* the gas-phase dissociative ionization e⁻ + GeHCl → GeH⁺ + Cl + 2 e⁻: CCSD(T)//ωB97X-D3(BJ) (remark: not checked against measurements) thermochemical threshold energy at 0 K 11.75 eV
* the gas-phase dissociative ionization e⁻ + In(allyl) → In + allyl⁺ + 2 e⁻: ωB97M-V//ωB97X-D3(BJ) (remark: not checked against measurements; a structure keeps a stray imaginary mode) thermochemical threshold energy at 0 K 9.89 eV
* the gas-phase dissociative ionization e⁻ + PH2(OSiMe3) → PH2⁺ + OSiMe3 + 2 e⁻: B2GP-PLYP-D3(BJ)//ωB97X-D3(BJ) (remark: not checked against measurements) thermochemical threshold energy at 0 K 13.77 eV
* gas-phase dissociative electron attachment e⁻ + 1,3-C4H6 → CH2CHCHCH⁻ + H, parent molecule: 1,3-butadiene: ωB97M-V//ωB97X-D3(BJ) (remark: not checked against measurements) thermochemical threshold energy at 0 K 3.62 eV
* gas-phase dissociative ionization e⁻ + GeCl3(Me-amd) → GeCl2(Me-amd)⁺ + Cl + 2 e⁻, Me-amd: N,N'-dimethylacetamidinato: ωB97M-V//ωB97X-D3(BJ) (remark: not checked against measurements) thermochemical threshold energy at 0 K 9.58 eV
* gas-phase dissociative ionization e⁻ + GeMe3(acac) → GeMe3 + acac⁺ (rearranged) + 2 e⁻, acac: acetylacetonato: r2SCAN-D4//ωB97X-D3(BJ) (remark: not checked against measurements) thermochemical threshold energy at 0 K 11.59 eV
* the gas-phase ion-pair formation e⁻ + GaFCl → GaCl⁺ + F⁻ + e⁻: PBE0-D3(BJ)//ωB97X-D3(BJ) (remark: not checked against measurements) thermochemical threshold energy at 0 K 9.65 eV
* the gas-phase ion-pair formation e⁻ + NbOF → NbO⁺ + F⁻ + e⁻: B2GP-PLYP-D3(BJ)//ωB97X-D3(BJ) (remark: not checked against measurements) thermochemical threshold energy at 0 K 9.55 eV
* gas-phase dissociative ionization e⁻ + CoCl2(PMe3) → CoCl(PMe3) + Cl⁺ + 2 e⁻: r2SCAN-D4//ωB97X-D3(BJ) (remark: not checked against measurements) thermochemical threshold energy at 0 K 16.62 eV
* gas-phase dissociative ionization e⁻ + W(C2Me2)(CO)4 → W(C2Me2)(CO)3 + CO⁺ + 2 e⁻, C2Me2: 2-butyne: r2SCAN-D4//ωB97X-D3(BJ) (remark: not checked against measurements) thermochemical threshold energy at 0 K 15.87 eV
* the gas-phase dissociative ionization e⁻ + SCl → S⁺ + Cl + 2 e⁻: ωB97M-V//ωB97X-D3(BJ) (remark: not checked against measurements) thermochemical threshold energy at 0 K 13.39 eV
* gas-phase dissociative ionization e⁻ + C6H5F → Ph + F⁺ + 2 e⁻, parent molecule: fluorobenzene: r2SCAN-D4//ωB97X-D3(BJ) thermochemical threshold energy at 0 K 22.84 eV